Q: What does optB86b-vdW give for a sheet of Hf2TiSe6 in P-31m (4 layers)?
A: The ionization potential is 5.47 eV.

Q: What does DFT-HSE06 give for the (10-10) surface of NaGeSb in #186 (7.0 Å film)?
A: The ionization potential is 3.97 eV.